First-principles data

α-Al2O3 (R-3c), C on Al's site next to Mg on Al's site, charge -1, spin 1/2, about C1 symmetry, nucleus: Al with 6 O at 1.82 to 2.12 Å, 3.18 Å from the atom with the most spin by HSE (remark: the isotropic part lacks core polarization) -> smallest-magnitude principal component of A(²⁷Al) 19.4 MHz, intermediate-magnitude principal value of the ²⁷Al hyperfine tensor 19.5 MHz, aluminum-27 A-tensor principal value with the largest magnitude 25.3 MHz
aluminum nitride (AlN), W dopant on an Al site (W_{Al}), charge 0, spin 3/2, about Cs symmetry, nucleus: Al with 4 N at 1.87 to 1.90 Å, 3.1 Å from the atom with the most spin, mean of 2 alike by HSE (remark: the ground state is unsure; the isotropic part lacks core polarization) -> smallest-magnitude principal component of A(²⁷Al) 7.39 MHz, intermediate-magnitude principal value of the ²⁷Al hyperfine tensor 7.66 MHz, aluminum-27 A-tensor principal value with the largest magnitude 9.76 MHz